Q: What does transition-state theory on r2SCAN+rVV10 give for MoCl5 adsorbed on a full inhibitor layer of pentanenitrile (bound by BuCN → C5H8N* + ½ H2; 2.8 per nm²), less one molecule per cell, on clean TiN(100) surface (surface cell area 1.78 nm², p = 10 Pa) (remark: not checked against measurements; its electronic state is in doubt; with estimated vibrations)?
A: The lg θ<sub>eq</sub> for molecular adsorption at 400 °C, with no reactions considered is 0.0.

Q: What does rev-vdW-DF2//r2SCAN+rVV10 give for the reaction WF6 → WF5* + F* at a full inhibitor layer of butanethiol (bound by BuSH → C4H9S* + ½ H2; 6.1 per nm²) on bare W(110) (1.48 nm² cell) (remark: not checked against measurements; its electronic state is in doubt; the inhibitors move aside, over an unknown barrier; the top may be a constrained point on the way into the layer)?
A: The transition-state energy relative to the separated reactants is 2.53 eV and the transition-state destabilization by the inhibitor (positive if raised), inhibited minus uninhibited surface at their respective best sites is 4.10 eV.

Task: estimate the transition-state theory on rev-vdW-DF2//r2SCAN+rVV10 result for the reaction Ru(PhEt)(Et-chd·H)* + H2 → RuH(PhEt)(Et-chd·H)* + H* (with that H on an atom that held the fragment) on O-Ru(PhEt)(Et-chd·H)* on a-TiO<sub>2</sub> (4.1 OH per nm²), formed by reaction of Ru(PhEt)(Et-chd) with O-H* (surface cell area 1.46 nm², p = 10 Pa) (remark: not checked against measurements; a lower path may exist; a product has no bond to the surface, and might desorb; one patch of a glass that a learned potential made; other bonds change too; the precursor's own reaction is doubtful; with estimated vibrations).
Answer: log10 of the back-reaction rate constant in s⁻¹ at 250 °C 1.6

Task: estimate the optB88-vdW//r2SCAN+rVV10 result for the reaction Hf(NMe2)4 → HfC8H24N4(H)* (in which the surface's O-H bond parts, with what it took from the surface in brackets; Hf(NMe2)4 = tetrakis(dimethylamido)hafnium) at a full inhibitor layer of butyltrihydroxysilane (bound by Si(nBu)(OH)3 + OH* → SiC4H11O3* + H2O; 4.2 per nm²), less one molecule per cell, on amorphous HfO<sub>2</sub> surface bearing 6.7 OH groups per nm² (1.19 nm² supercell) (remark: not checked against measurements; one patch of a glass that a learned potential made; the reference layer relaxed to a lower form).
Answer: reaction energy from the separated reactants to the adsorbed products -1.87 eV